Computed values

DD-PBE0 on HSE06 geometries gives the Fe_La defect in hexagonal lanthanum oxide (charge +2, spin 7/2, about Cs symmetry, nucleus: O with 1 Fe at 1.91 Å and 3 La at 2.36 to 2.43 Å, 1.91 Å from the atom with the most spin) an isotropic part of the ¹⁷O hyperfine tensor of -8.56 MHz, an A_dip(¹⁷O) (A∥ = A_iso + 2A_dip) of -1.91 MHz, an eQV_zz/h at the ¹⁷O nucleus of -1.97 MHz and an atomic spin population (Voronoi partitioning) of 0.194 electrons.
transition-state theory on RPBE with r2SCAN+rVV10's prefactor predicts that an isolated Pt adatom at the B-type step (triangular microfacet) on Al(111) (remark: the same calculation in r2SCAN+rVV10 missed its lab check on barriers; the adatom is metastable, as it's lower once it enters or rearranges the surface; the prefactor is assumed, and may be tenfold off) has a single-path hop rate of a step-attached adatom along the step foot at 25 °C of 4000 s⁻¹, a single-path hop rate of a step-attached adatom along the step foot at 100 °C of 230000 s⁻¹, a single-path hop rate of a step-attached adatom along the step foot at 250 °C of 2.3e+07 s⁻¹ and a single-path hop rate of a step-attached adatom along the step foot at 400 °C of 2.9e+08 s⁻¹.
ωB97X-D3(BJ) gives the reactant complex of the gas-phase abstraction Ir(cod)Cp + CH3 → Ir(cyclo[CH2CH2CHCHCH2CHCHCH])Cp + CH4 (doublet; cod: 1,5-cyclooctadiene) a d(C–H) for the bond broken by the reaction of 1.10 angstrom, a C-H Mayer bond order (bond broken by the reaction) of 0.94, a separation of the carbon and hydrogen atoms between which the reaction forms a bond of 3.05 angstrom and a MBO of the C–H bond that forms in the reaction of 0.00.
r2SCAN+rVV10 predicts that a 2-atom Mg cluster on the bare TiN(100) surface (putative global minimum, unreacted with the surface) (remark: this method missed its lab check) has a per-atom dissociation energy of the supported cluster into isolated adatoms of 0.30 eV, a detachment energy of one atom to an isolated adatom of 0.59 eV, an E_form per atom (vs. bulk metal) of 0.69 eV and a mean adsorption energy per atom relative to free atoms (positive = exothermic) of 1.13 eV.
G0W0@ωB97X-D3(BJ)//ωB97X-D3(BJ) gives gaseous CoCl(tmeda) (name: chloro(tetramethylethylenediamine)cobalt) (remark: not checked against measurements) a vertical ionization energy from occupied level 1 (counted from the HOMO, degenerate levels as one) of 5.5 eV, a vertical ionization energy from occupied level 2 (counted from the HOMO, degenerate levels as one) of 5.8 eV, a vertical ionization energy from occupied level 3 (counted from the HOMO, degenerate levels as one) of 6.0 eV, a vertical ionization energy from occupied level 4 (counted from the HOMO, degenerate levels as one) of 6.7 eV, a vertical ionization energy from occupied level 5 (counted from the HOMO, degenerate levels as one) of 7.2 eV and a vertical ionization energy from occupied level 6 (counted from the HOMO, degenerate levels as one) of 7.4 eV.
r2SCAN gives Al substituting for Hf in a Mo(110)/monoclinic HfO2(010)/Mo(110) stack (distance to the outermost electrode plane 8.2 Å, interface 1, in HfO2 (monoclinic), coordination 7 O, sheet density 9.4×10¹³ cm⁻²) (remark: one site in one model) a q at EF of the electrode of -1 e, a Bader electrons gained by the electrode from the defect of -0.24, a net atomic charge of Al from Bader analysis of 2.59 e and a length of the shortest bond formed by the Al atom, with O of 1.830 angstrom.
optB86b-vdW on r2SCAN geometries gives the Ni_i defect in AlCTi2 (#194) (remark: not checked against measurements) a Ni defect formation energy (reference: elemental bulk Ni) of -0.05 eV.
r2SCAN gives diffusion of the pair of substitutional Al and a vacancy on Ta sites along the (0001) twin boundary in WC-type TaN (remark: not checked against measurements) a [11-20] migration barrier of 3.46 eV and a [-1100] migration barrier of 3.46 eV.